Calculated properties

Task: estimate the a collision-limit estimate on ωB97M-V//PBE0-D3(BJ) result for the gas-phase reaction BCl2Br → BCl2 + Br (remark: not checked against measurements).
Answer: log10 of an upper bound on the high-pressure rate constant in s⁻¹ at 200 °C -29.0, log10 of an upper bound on the high-pressure rate constant in s⁻¹ at 300 °C -21.0 and log10 of an upper bound on the high-pressure rate constant in s⁻¹ at 400 °C -15.5

Q: What does a collision-limit estimate on r2SCAN-D4//PBE0-D3(BJ) give for the gas-phase reaction NbF4(NEt2) → NbF4 + NEt2 (remark: not checked against measurements)?
A: The log10 of an upper bound on the high-pressure rate constant in s⁻¹ at 200 °C is -13.0, the log10 of an upper bound on the high-pressure rate constant in s⁻¹ at 300 °C is -7.3 and the log10 of an upper bound on the high-pressure rate constant in s⁻¹ at 400 °C is -3.2.

Task: estimate the a collision-limit estimate on ωB97M-V//PBE0-D3(BJ) result for the gas-phase reaction Si(OH)4 → Si(OH)3 + OH (remark: not checked against measurements).
Answer: log10 of an upper bound on the high-pressure rate constant in s⁻¹ at 200 °C -44.7, log10 of an upper bound on the high-pressure rate constant in s⁻¹ at 300 °C -33.6 and log10 of an upper bound on the high-pressure rate constant in s⁻¹ at 400 °C -25.9

Task: estimate the a collision-limit estimate on ωB97M(2)//PBE0-D3(BJ) result for the gas-phase reaction BiH2(NiPr2) → BiH2 + NiPr2 (remark: not checked against measurements).
Answer: log10 of an upper bound on the high-pressure rate constant in s⁻¹ at 200 °C 1.0, log10 of an upper bound on the high-pressure rate constant in s⁻¹ at 300 °C 4.1 and log10 of an upper bound on the high-pressure rate constant in s⁻¹ at 400 °C 6.2

Q: What does a collision-limit estimate on r2SCAN-D4//PBE0-D3(BJ) give for the gas-phase reaction GaF → Ga + F (remark: not checked against measurements)?
A: The log10 of an upper bound on the high-pressure rate constant in s⁻¹ at 200 °C is -48.9, the log10 of an upper bound on the high-pressure rate constant in s⁻¹ at 300 °C is -37.7 and the log10 of an upper bound on the high-pressure rate constant in s⁻¹ at 400 °C is -29.8.

Q: What does a collision-limit estimate on CCSD(T)//PBE0-D3(BJ) give for the gas-phase reaction As(OMe)3 → As(OMe)2 + OMe (remark: not checked against measurements)?
A: The log10 of an upper bound on the high-pressure rate constant in s⁻¹ at 200 °C is -17.3, the log10 of an upper bound on the high-pressure rate constant in s⁻¹ at 300 °C is -10.9 and the log10 of an upper bound on the high-pressure rate constant in s⁻¹ at 400 °C is -6.5.

Task: estimate the a collision-limit estimate on ωB97M-V//PBE0-D3(BJ) result for the gas-phase reaction Co(CO)2(NO)(N2) → Co(CO)2(NO) + N2 (remark: not checked against measurements; the functionals disagree widely; spin-contaminated; at the collision or kT/h limit).
Answer: log10 of an upper bound on the high-pressure rate constant in s⁻¹ at 300 °C 13.1 and log10 of an upper bound on the high-pressure rate constant in s⁻¹ at 400 °C 13.1

Task: estimate the a collision-limit estimate on r2SCAN-D4//PBE0-D3(BJ) result for the gas-phase reaction [In(CF3)3]2 → 2 In(CF3)3 (remark: not checked against measurements; the dimer is a loose pair).
Answer: log10 of an upper bound on the high-pressure rate constant in s⁻¹ at 200 °C 12.9

Q: What does a collision-limit estimate on CCSD(T)//PBE0-D3(BJ) give for the gas-phase reaction HfCl3(acac) → HfCl3 + acac (acac: acetylacetonato) (remark: not checked against measurements)?
A: The log10 of an upper bound on the high-pressure rate constant in s⁻¹ at 200 °C is -38.9, the log10 of an upper bound on the high-pressure rate constant in s⁻¹ at 300 °C is -28.6 and the log10 of an upper bound on the high-pressure rate constant in s⁻¹ at 400 °C is -21.4.

Task: estimate the a collision-limit estimate on ωB97M(2)//PBE0-D3(BJ) result for the gas-phase reaction HfCl2 → HfCl + Cl (remark: not checked against measurements; spin-orbit coupling is treated only roughly).
Answer: log10 of an upper bound on the high-pressure rate constant in s⁻¹ at 200 °C -41.5, log10 of an upper bound on the high-pressure rate constant in s⁻¹ at 300 °C -31.4 and log10 of an upper bound on the high-pressure rate constant in s⁻¹ at 400 °C -24.3

Q: What does a collision-limit estimate on ωB97M(2)//PBE0-D3(BJ) give for the gas-phase reaction BiMe2(NEtMe) → BiMe2 + NEtMe (remark: not checked against measurements)?
A: The log10 of an upper bound on the high-pressure rate constant in s⁻¹ at 200 °C is -0.6, the log10 of an upper bound on the high-pressure rate constant in s⁻¹ at 300 °C is 2.9 and the log10 of an upper bound on the high-pressure rate constant in s⁻¹ at 400 °C is 5.3.

Q: What does a collision-limit estimate on CCSD(T)//PBE0-D3(BJ) give for the gas-phase reaction [InMe2(NH2)]2 → 2 InMe2(NH2) (remark: not checked against measurements)?
A: The log10 of an upper bound on the high-pressure rate constant in s⁻¹ at 200 °C is -2.2, the log10 of an upper bound on the high-pressure rate constant in s⁻¹ at 300 °C is 1.8 and the log10 of an upper bound on the high-pressure rate constant in s⁻¹ at 400 °C is 4.7.

Q: What does a collision-limit estimate on CCSD(T)//PBE0-D3(BJ) give for the gas-phase reaction SiF4 → SiF3 + F (remark: not checked against measurements)?
A: The log10 of an upper bound on the high-pressure rate constant in s⁻¹ at 200 °C is -57.6, the log10 of an upper bound on the high-pressure rate constant in s⁻¹ at 300 °C is -44.3 and the log10 of an upper bound on the high-pressure rate constant in s⁻¹ at 400 °C is -35.1.

Q: What does a collision-limit estimate on ωB97M(2)//PBE0-D3(BJ) give for the gas-phase reaction HfCp(OMe)3 → HfCp(OMe)2 + OMe (remark: not checked against measurements)?
A: The log10 of an upper bound on the high-pressure rate constant in s⁻¹ at 200 °C is -32.4, the log10 of an upper bound on the high-pressure rate constant in s⁻¹ at 300 °C is -23.4 and the log10 of an upper bound on the high-pressure rate constant in s⁻¹ at 400 °C is -17.0.

Q: What does a collision-limit estimate on CCSD(T)//PBE0-D3(BJ) give for the gas-phase reaction SeMeI → SeMe + I (remark: not checked against measurements; spin-orbit coupling is treated only roughly)?
A: The log10 of an upper bound on the high-pressure rate constant in s⁻¹ at 200 °C is -3.2, the log10 of an upper bound on the high-pressure rate constant in s⁻¹ at 300 °C is 0.1 and the log10 of an upper bound on the high-pressure rate constant in s⁻¹ at 400 °C is 2.4.

Task: estimate the a collision-limit estimate on CCSD(T)//PBE0-D3(BJ) result for the gas-phase reaction YCp2(NMe2) → YCp2 + NMe2 (remark: not checked against measurements; the program warned about an electronic state).
Answer: log10 of an upper bound on the high-pressure rate constant in s⁻¹ at 200 °C -19.7, log10 of an upper bound on the high-pressure rate constant in s⁻¹ at 300 °C -12.7 and log10 of an upper bound on the high-pressure rate constant in s⁻¹ at 400 °C -7.8

Q: What does a collision-limit estimate on ωB97M-V//PBE0-D3(BJ) give for the gas-phase reaction SiH2(thf) → SiH2 + THF (thf: tetrahydrofuran) (remark: not checked against measurements)?
A: The log10 of an upper bound on the high-pressure rate constant in s⁻¹ at 200 °C is 7.2, the log10 of an upper bound on the high-pressure rate constant in s⁻¹ at 300 °C is 8.9 and the log10 of an upper bound on the high-pressure rate constant in s⁻¹ at 400 °C is 10.2.

Q: What does a collision-limit estimate on PBE0-D3(BJ) give for the gas-phase reaction [InMe2(NEtMe)]2 → 2 InMe2(NEtMe) (remark: not checked against measurements)?
A: The log10 of an upper bound on the high-pressure rate constant in s⁻¹ at 200 °C is -0.3, the log10 of an upper bound on the high-pressure rate constant in s⁻¹ at 300 °C is 3.3 and the log10 of an upper bound on the high-pressure rate constant in s⁻¹ at 400 °C is 5.9.

Task: estimate the a collision-limit estimate on CCSD(T)//PBE0-D3(BJ) result for the gas-phase reaction AlMe2(OMe) → AlMe2 + OMe (remark: not checked against measurements).
Answer: log10 of an upper bound on the high-pressure rate constant in s⁻¹ at 200 °C -36.3, log10 of an upper bound on the high-pressure rate constant in s⁻¹ at 300 °C -26.8 and log10 of an upper bound on the high-pressure rate constant in s⁻¹ at 400 °C -20.1

Q: What does a collision-limit estimate on CCSD(T)//PBE0-D3(BJ) give for the gas-phase reaction WO2I2 → WO2I + I (remark: not checked against measurements)?
A: The log10 of an upper bound on the high-pressure rate constant in s⁻¹ at 200 °C is -16.9, the log10 of an upper bound on the high-pressure rate constant in s⁻¹ at 300 °C is -11.0 and the log10 of an upper bound on the high-pressure rate constant in s⁻¹ at 400 °C is -6.8.

Task: estimate the a collision-limit estimate on PBE0-D3(BJ) result for the gas-phase reaction Cr(OAc)3 → Cr(OAc)2 + OAc (remark: not checked against measurements).
Answer: log10 of an upper bound on the high-pressure rate constant in s⁻¹ at 200 °C -15.9, log10 of an upper bound on the high-pressure rate constant in s⁻¹ at 300 °C -9.7 and log10 of an upper bound on the high-pressure rate constant in s⁻¹ at 400 °C -5.3

Task: estimate the a collision-limit estimate on ωB97M(2)//PBE0-D3(BJ) result for the gas-phase reaction TiCl4(OMe2) → TiCl4 + Me2O (remark: not checked against measurements; at the collision or kT/h limit).
Answer: log10 of an upper bound on the high-pressure rate constant in s⁻¹ at 200 °C 13.0

Q: What does a collision-limit estimate on ωB97M(2)//PBE0-D3(BJ) give for the gas-phase reaction ZnCl(NH2) → ZnCl + NH2 (remark: not checked against measurements)?
A: The log10 of an upper bound on the high-pressure rate constant in s⁻¹ at 200 °C is -21.0, the log10 of an upper bound on the high-pressure rate constant in s⁻¹ at 300 °C is -14.3 and the log10 of an upper bound on the high-pressure rate constant in s⁻¹ at 400 °C is -9.6.

Q: What does a collision-limit estimate on PBE0-D3(BJ) give for the gas-phase reaction Mo(acac)3 → Mo(acac)2 + acac (acac: acetylacetonato) (remark: not checked against measurements)?
A: The log10 of an upper bound on the high-pressure rate constant in s⁻¹ at 200 °C is -20.9, the log10 of an upper bound on the high-pressure rate constant in s⁻¹ at 300 °C is -13.5 and the log10 of an upper bound on the high-pressure rate constant in s⁻¹ at 400 °C is -8.3.

Q: What does a collision-limit estimate on ωB97M-V//PBE0-D3(BJ) give for the gas-phase reaction Ti(tBu)4 → Ti(tBu)3 + tBu (remark: not checked against measurements)?
A: The log10 of an upper bound on the high-pressure rate constant in s⁻¹ at 200 °C is 0.3, the log10 of an upper bound on the high-pressure rate constant in s⁻¹ at 300 °C is 4.0 and the log10 of an upper bound on the high-pressure rate constant in s⁻¹ at 400 °C is 6.5.

Q: What does a collision-limit estimate on ωB97M(2)//PBE0-D3(BJ) give for the gas-phase reaction SnH2(CO) → SnH2 + CO (remark: not checked against measurements)?
A: The log10 of an upper bound on the high-pressure rate constant in s⁻¹ at 200 °C is 11.6, the log10 of an upper bound on the high-pressure rate constant in s⁻¹ at 300 °C is 12.3 and the log10 of an upper bound on the high-pressure rate constant in s⁻¹ at 400 °C is 12.8.

Q: What does a collision-limit estimate on r2SCAN-D4//PBE0-D3(BJ) give for the gas-phase reaction Si(CH2SiMe3)F3 → SiF3 + CH2SiMe3 (remark: not checked against measurements)?
A: The log10 of an upper bound on the high-pressure rate constant in s⁻¹ at 200 °C is -24.3, the log10 of an upper bound on the high-pressure rate constant in s⁻¹ at 300 °C is -16.6 and the log10 of an upper bound on the high-pressure rate constant in s⁻¹ at 400 °C is -11.1.

Q: What does a collision-limit estimate on ωB97M-V//PBE0-D3(BJ) give for the gas-phase reaction BCl2(StBu) → BCl2 + StBu (remark: not checked against measurements)?
A: The log10 of an upper bound on the high-pressure rate constant in s⁻¹ at 200 °C is -28.2, the log10 of an upper bound on the high-pressure rate constant in s⁻¹ at 300 °C is -19.9 and the log10 of an upper bound on the high-pressure rate constant in s⁻¹ at 400 °C is -14.0.

Task: estimate the a collision-limit estimate on r2SCAN-D4//PBE0-D3(BJ) result for the gas-phase reaction TiMe → Ti + Me (remark: not checked against measurements; a ground state's spin is unsure).
Answer: log10 of an upper bound on the high-pressure rate constant in s⁻¹ at 200 °C -13.2, log10 of an upper bound on the high-pressure rate constant in s⁻¹ at 300 °C -8.2 and log10 of an upper bound on the high-pressure rate constant in s⁻¹ at 400 °C -4.6

Q: What does a collision-limit estimate on PBE0-D3(BJ) give for the gas-phase reaction PdMe2(tmeda) → PdMe(tmeda) + Me (tmeda: tetramethylethylenediamine) (remark: not checked against measurements)?
A: The log10 of an upper bound on the high-pressure rate constant in s⁻¹ at 200 °C is -8.2, the log10 of an upper bound on the high-pressure rate constant in s⁻¹ at 300 °C is -3.4 and the log10 of an upper bound on the high-pressure rate constant in s⁻¹ at 400 °C is 0.0.

Q: What does a collision-limit estimate on ωB97M(2)//PBE0-D3(BJ) give for the gas-phase reaction GeH2(NH2Me) → GeH2 + MeNH2 (remark: not checked against measurements)?
A: The log10 of an upper bound on the high-pressure rate constant in s⁻¹ at 200 °C is 5.0, the log10 of an upper bound on the high-pressure rate constant in s⁻¹ at 300 °C is 7.1 and the log10 of an upper bound on the high-pressure rate constant in s⁻¹ at 400 °C is 8.6.

Q: What does a collision-limit estimate on PBE0-D3(BJ) give for the gas-phase reaction NbO(NMe2)3 → NbO(NMe2)2 + NMe2 (remark: not checked against measurements)?
A: The log10 of an upper bound on the high-pressure rate constant in s⁻¹ at 200 °C is -17.2, the log10 of an upper bound on the high-pressure rate constant in s⁻¹ at 300 °C is -10.8 and the log10 of an upper bound on the high-pressure rate constant in s⁻¹ at 400 °C is -6.2.